hybrid DFT (HSE06) predicts that a monoclinic LuRb3F6(010) slab [C2/m] (6.6-Å-thick slab) has an electron affinity of 1.2 eV. DFT (r2SCAN) predicts that a rhombohedral Ba4N2HBr(11-20) slab [R-3m] (10.0-Å-thick slab) has an electron affinity of 1.1 eV. hybrid DFT (HSE06) gives a tetragonal MnCu2SiS4(100) slab [I-42m] (5.3-Å-thick slab) an electron affinity of 3.2 eV. DFT-PBEsol predicts that the (11-20) surface of AgAlS2 [R-3m] (12.3 Å film) has an electron affinity of 4.2 eV. DFT-PBEsol gives a monoclinic AlGa4InSb6(010) slab [Cm] (6.5-Å-thick slab) an electron affinity of 4.4 eV. DFT (r2SCAN) predicts that a cubic SnCr4S8(001) slab [F-43m] (10.0-Å-thick slab) has an electron affinity of 5.5 eV. TASK gives a monoclinic KBr2(010) slab [C2/m] (9.8-Å-thick slab) an electron affinity of 3.7 eV. DFT-PBEsol predicts that a tetragonal SnHgTl2Te4(100) slab [I-42m] (8.4-Å-thick slab) has an electron affinity of 4.4 eV. PBEsol+D3(BJ) gives a tetragonal GaAs(100) slab [P42/mnm] (6.9-Å-thick slab) an electron affinity of 4.3 eV. When GaAs (F-43m) is measured, the electron affinity is 4 eV (single crystal, (100) face, photoemission yield spectroscopy). HSEsol gives a rhombohedral IrF3(10-10) slab [R-3c] (5.7-Å-thick slab) an electron affinity of 5.6 eV. r2SCAN+rVV10 gives a freestanding sheet of trigonal La2GeI2 [P-3m1] (number of layers: 1) an electron affinity of 4.4 eV. DFT (r2SCAN) predicts that a tetragonal ordered PbS0.5Se0.5(101) slab [P4/nmm] (12.3-Å-thick slab) has an electron affinity of 3.7 eV. HISS gives a monoclinic ordered In0.5Ga0.5P(010) slab [Cm] (8.0-Å-thick slab) an electron affinity of 3.8 eV. HISS gives a tetragonal NiRuTi2Sb2(110) slab [I-42d] (6.3-Å-thick slab) an electron affinity of 3.8 eV. DFT (r2SCAN) gives a tetragonal NiCs2H4(100) slab [I4/mmm] (9.1-Å-thick slab) an electron affinity of 1.6 eV. rev-vdW-DF2 gives a tetragonal AuRbS2(101) slab [P4/mbm] (14.5-Å-thick slab) an electron affinity of 3.4 eV. optB86b-vdW gives an orthorhombic Hg4MgSTe4(100) slab [Imm2] (9.1-Å-thick slab) an electron affinity of 4.7 eV. DFT-PBEsol gives an orthorhombic PdRb2SSe(100) slab [Imm2] (7.4-Å-thick slab) an electron affinity of 2.4 eV. HISS gives a rhombohedral KAsF6(11-20) slab [R-3m] (7.5-Å-thick slab) an electron affinity of 2.7 eV. HSE12s predicts that a sheet of PdGeSe4 [P2/m] (1 layer) has an electron affinity of 5.2 eV. DFT (r2SCAN) predicts that a tetragonal AlInSrTe4(100) slab [P4/nbm] (12.4-Å-thick slab) has an electron affinity of 4.3 eV. DFT (LDA) predicts that the (010) surface of ScIn3S6 [P21/m] (3.8 Å film) has an electron affinity of 5.0 eV. r2SCAN+rVV10 gives the (11-20) surface of KCuSe [P63/mmc] (8.2 Å film) an electron affinity of 2.2 eV. DFT (r2SCAN) gives a monoclinic AlCuSTe(010) slab [Cc] (7.9-Å-thick slab) an electron affinity of 3.9 eV. HSEsol gives the (11-20) surface of Mg2CdHgSe4 [P3m1] (10.7 Å film) an electron affinity of 4.1 eV. rev-vdW-DF2 predicts that a freestanding sheet of rhombohedral ordered GeSe0.5Te0.5 [R3m] (number of layers: 1) (remark: doubtful) has an electron affinity of 3.6 eV. DFT (r2SCAN) predicts that a freestanding sheet of monoclinic CoTeBr [C2/m] (5-layer) has an electron affinity of 4.5 eV. DFT (LDA) predicts that an orthorhombic TaBa2RbO5(100) slab [Immm] (8.1-Å-thick slab) has an electron affinity of 0.6 eV. sX-LDA predicts that the (11-20) surface of AlBN2 [R3m] (8.5 Å film) has an electron affinity of 2.5 eV. hybrid DFT (HSE06) gives the (001) surface of SrPb2F6 [Immm] (12.4 Å film) an electron affinity of 1.6 eV. DFT-PBEsol gives a (001)-oriented slab of Pb3S2Br2 (≈8-Å-thick layer with the outermost Br substituted by Cl, indices in the ordered crystal's lattice basis) an electron affinity of 3.8 eV. DFT (r2SCAN) gives the (010) surface of Ba3In2Bi4 [C2/m] (4.9 Å film) an electron affinity of 2.9 eV.